First-principles data

## gaseous WMe, name: methyltungsten
ωB97M-V//ωB97X-D3(BJ) results
W 5d share of the orbital emptied by vertical ionization: 93 %
root-mean-square radius of the orbital emptied by vertical ionization: 1.4 Å